Simulation summary

β-oxygen (O); rVV10; max. atomic spin moment m_s 0.646 Bohr magnetons; energy difference ΔE with respect to the C2/m phase 4.48 meV per atom
ZrCoGa5 in P4/mmm, on the lattice of LuCoGa5; optB88-vdW; density of states within about 0.2 eV of the Fermi energy 0.400 states/eV per atom
rhombohedral Ni₆In in R3̄, No. 148; DFT-HSE06 (remark: doubtful: the cell isn't fully relaxed); calculated band gap 0.0 eV
monoclinic Sn₈Bi₂AsP₃ in Pm, No. 6; DFT-HSE06; density of states within about 0.4 eV of the Fermi energy 0.315 states/eV per atom
rhombohedral Ag₆AsPO₈ in R3, No. 146, (101̄0)-plane biaxial strain: -4.5%, cell clamped out of plane; DFT-r2SCAN; calculated band gap 0.5 eV
rhombohedral Ir₃Te₂ in R32, No. 155; DFT (LDA); enthalpy of formation 0.5 eV per atom
tetragonal Zr₇Mo in I4/mmm, No. 139; DFT-PBEsol; density of states within about 0.2 eV of the Fermi energy 1.540 states/eV per atom
monoclinic C₅FeO₅ in C2/c, No. 15, under 3 GPa; r2SCAN+D3(BJ) (remark: doubtful); hole effective mass (harmonic mean over directions) 5.321 m0